compound & symmetry & method & result \\
\hline
orthorhombic CoTa$_3$B$_7$ & Cmcm & r2SCAN & mean Ta Bader volume 11.7 Å³; mean Co Bader volume 8.7 Å³; mean B Bader volume 7.8 Å³ \\
cubic MnMg$_3$Se$_4$ & P-43m & r2SCAN+rVV10 & mean Mg Bader volume 6.8 Å³; mean Mn Bader volume 15.6 Å³; mean Se Bader volume 42.6 Å³ \\